DFT results

a-HfO2 with a NbW metal gate | r²SCAN with HSE06 band edges (remark: a learned potential made the glass; doubtful) | p-type Schottky barrier 4.092 eV
a-ZrO2 with a HfIr metal gate | r²SCAN with HSE06 band edges (remark: a learned potential made the glass; doubtful) | p-type Schottky barrier 4.081 eV